We ran LAK on r2SCAN geometries on an O atom (bonded to 1 In, 1 Ga and 1 Zn; 2.81 Å from the defect) at interstitial H (charge +1; as a hydroxyl; nearest metals Zn at 2.3 Å, Ga at 2.4 Å, Zn at 2.4 Å, In at 2.6 Å and Zn at 2.7 Å) in amorphous InGaZnO4 generated with a cooling rate of 3 K/ps (remark: such values missed their lab check; a learned potential made the glass) and found that its quadrupole coupling C_Q of ¹⁷O is 3.77 MHz.
When the reaction Hf(NMe2)4 → Hf(NMe2)3* + NMe2* (Hf(NMe2)4 = tetrakis(dimethylamido)hafnium) at a full inhibitor layer of butyl(dimethylamino)dimethylsilane (bound by SiMe2(nBu)(NMe2) → SiC8H20N* + ½ H2; 2.0 per nm²) on bare W(110) (1.48 nm² cell, gas at 10 Pa) is calculated with transition-state theory on rev-vdW-DF2//r2SCAN+rVV10 (remark: not checked against measurements; with estimated vibrations), the log10 of the rate constant of the reaction from the adsorbed state in s⁻¹ (250 °C) is -18.0.
We ran rev-vdW-DF2//r2SCAN+rVV10 on hydroxylated rutile SnO2(110) with 4.7 terminal OH and 4.7 bridging OH per nm², with AsH3 adsorbed (coverage 0.78 per nm², reacted: split into AsH2 (on O) and H (on O), 1 As-H bond opened) (remark: not checked against measurements; electrons probably enter the slab's conduction band, so it's sensitive to the cell and method; depends on the slab's thickness; other products may be lower) and found that its reactive adsorption energy from the gas (negative if exothermic) is -0.17 eV.
We ran HSE06 hybrid DFT on interstitial O next to interstitial O in α-Al2O3 in R-3c (charge +1, spin 1/2, about C1 symmetry) and found that its net spin on all the Al atoms is 0.00 electrons and its net spin on all the O atoms is 1.00 electrons.
We ran r2SCAN+rVV10 on the reaction MoO2Cl2 → MoO2Cl* + Cl* on (0001) facet of wurtzite-type ZnO bearing 5.6 bridging hydroxyl (OH) groups per square nanometer (surface cell area 1.08 nm²) (remark: other bonds change too; the polar slab has an unscreened field) and found that its length of the new Mo-O bond in the product is 1.76 Å and its length of the new Cl-Zn bond in the product is 2.57 Å.
When Mo-substitutional Au in freestanding ML 2H-MoTe2 is calculated with rev-vdW-DF2 (remark: not checked against measurements), the formation energy when neutral (from fcc Au and bcc Mo) is 3.34 eV.
We ran r2SCAN+rVV10 on non-polar orthorhombic (Pbcn) HfO2 with Al on 12.5% of the cation sites and compensating vacancies on 3.12% of the O sites, with the dopants clustered on neighbouring sites (fully relaxed Hf28Al4O62 supercell) and found that its effective coordination number of Al is 4.5, its mean bond length of Al is 1.851 Å, its effective coordination number of Hf is 5.8, its mean bond length of Hf is 2.078 Å, its effective coordination number of O is 2.8 and its mean bond length of O is 2.043 Å.
When an O atom (bonded to 2 In and 1 Zn; to 3 In and 1 Zn without the defect; 3.14 Å from the defect) at an O vacancy (charge 0; the missing O was bonded to 3 In and 1 Zn; nearest metals Zn at 1.8 Å, In at 1.9 Å, In at 2.1 Å, In at 2.2 Å and In at 3.6 Å) in amorphous In-Ga-Zn-O (In:Ga:Zn = 2:1:1) is calculated with r2SCAN meta-GGA (remark: such values missed their lab check; a learned potential made the glass; includes a lasting rearrangement of the glass), the quadrupole coupling C_Q of ¹⁷O is 4.65 MHz and the field-gradient asymmetry η is 0.24.
When a gain peak (mostly the Si-H stretch of SiH bonded to three Si) in the infrared difference spectrum (after less before, reacting groups only, field normal to the surface, 20 cm-1 line width) of the step Cl* + H* → HCl(g) (at two bonded surface atoms (Ge-Cl and Ge-H)) on Si(110) covered with hydrogen except at the reacting site (1.3 nm² surface cell) is calculated with r2SCAN+rVV10 (remark: the product may have lower forms), the harmonic wavenumber is 2140 cm-1.
When the (332) surface of TiN (titanium nitride) in Fm-3m, no. 225 (unreconstructed vicinal with (111) terraces ending in N, next-to-lowest-energy edge termination in PBEsol with chemical potentials halfway between their limits, least coordinated site 2-coordinate N, 0.33 extra N per repeat compared with bulk and terraces) is calculated with RPBE on rescaled PBEsol geometries (remark: not checked against measurements), the work function is 6.95 eV. Experimentally, TiN (Fm-3m) has a work function of 4.7 eV.
We ran r2SCAN meta-GGA on interstitial As in C in Fd-3m and found that its Bader charge of the As atom (defect charge +1) is 1.83 e.
We ran PBEsol on r2SCAN+rVV10 geometries on a wurtzite AlN(0001) capacitor with short-circuited Au(111) electrodes (8 cation layers thick, fcc Au strained to match the film, abrupt interfaces, single domain) (remark: not checked against measurements; the electrode is strained by up to 6.6%) and found that its out-of-plane electric field in the film (negative if it opposes the polarization) is -6.0 MV/cm.